First-principles data

HfZrCN [P4/mmm] by DFT (PBEsol) → Debye characteristic temperature from elastic data 627.8 K
RuCo2NiSi8 [P2/m], +0.5% biaxial strain in the (001) plane by DFT (PBE) (remark: doubtful: the average over energy may be far from the value at the Fermi level itself, and can even change the other way) → density of states within about 0.4 eV of the Fermi energy 0.342 states/eV per atom
ordered BaHf₀.₅Zr₀.₅O₃ [#123], at 1.5 GPa by GLLB-SC (remark: doubtful) → direction-averaged hole mass m_h (harmonic mean) 2.047 mₑ
Hf₂ZrCr₂N₅ [#160], +1.5% biaxial strain in the (0001) plane by DFT (PBEsol) → perpendicular strain ε_⊥ along the (0001) normal -1.232 %
TaNbNi2Al4 [Cm], at 7.5 GPa by RPBE → average volume per atom 14.3 A^3/atom
wittichenite Cu₃BiS₃, -2.4% biaxial strain in the (100) plane by DFT (PBE) → direction-averaged hole mass m_h (harmonic mean) 0.671 mₑ, E(ε) − E(0) 4.158 meV per atom, ⟨σ_∥⟩ (tension positive) -1.382 GPa
CaCdGeP2 [P63mc] by HSE06 hybrid DFT → calculated band-gap energy 0.54 eV
PbGe₉ [#160] by GFN1-xTB (tight binding) → calculated band-gap energy 0.00 eV
ordered Sn₀.₁₂₅Si₀.₃₇₅Ge₀.₅ [#8], +1.5% biaxial strain in the (100) plane, other dimensions held by r2SCAN meta-GGA → density of states within about 0.2 eV of the Fermi energy 0.018 states/eV per atom, E(ε) − E(0) 5.922 meV per atom, ⟨σ_∥⟩ (tension positive) 2.664 GPa
chalcopyrite CuGaSe2 [I-42d] by r2SCAN meta-GGA → calculated direct band gap 0.523 eV [expt.: band gap = 1.68 eV (chalcopyrite, 300 K)]
SnW₂MoS₈ [#156], -1% uniaxial strain along [11-20] by GFN1-xTB (tight binding) (remark: doubtful: it relaxed to a cell whose proportions differ from the given one's by over 8%) → E(ε) − E(0) 0.967 meV per atom, uniaxial stress (tension positive) -1.854 GPa
TiGeO4 [F-43m] by r2SCAN meta-GGA → min. optical phonon freq. at Γ (imag. as negative) -49.21 cm-1
ordered AlP₀.₅As₀.₅ [#156], +2% biaxial strain in the (0001) plane, other dimensions held by HSE06@PBE → calculated direct band gap 2.829 eV
ZrTi3N4 [R-3m], +1.5% biaxial strain in the (0001) plane by PET-OMat-S (machine-learned potential) → average volume per atom 10.4 A^3/atom
ordered Si₂.₅Ge₀.₅C₂ [#160] by DFT-LDA (remark: doubtful: it includes the strain energy of another functional's geometry) → E_form -0.03 eV per atom
MnP-type PdSi [Pnma], +2.4% biaxial strain in the (010) plane by r2SCAN meta-GGA → density of states within about 0.2 eV of the Fermi energy 0.260 states/eV per atom